DFT results

W2AuAl5 in P4/mmm, biaxially strained by +0.5% in the (001) plane
functional: PBE
energy relative to the unstrained cell: 0.812 meV/atom
mean in-plane stress, positive in tension: 1.720 GPa

Bi3ScO6 in P3m1
functional: SevenNet-0 (machine-learned potential)
volume: 14.6 Å³/atom

Ta2Nb3CN4 in P3m1
functional: PBE
density of states within about 0.2 eV of the Fermi level: 0.297 states/eV per atom

Sn3SSeTe in I4mm, biaxially strained by -2% in the (100) plane
functional: PBEsol
volume: 26.8 Å³/atom